DFT (PBEsol) run on Cu diffusion along the symmetrical [1-10] tilt boundary (Σ = 3, (112) boundary plane) in face-centred cubic Al (remark: the same calculation in r2SCAN missed its lab check) finished: energy of the segregated solute minus that at its most stable site in bulk Al = -0.24 eV